Calculated properties

Re7Os (P-6m2)
functional: LAK
remark: doubtful: it includes the strain energy of another functional's geometry
mixing enthalpy (reference states: Re and Os, both in space group P63/mmc): -34.45 meV/atom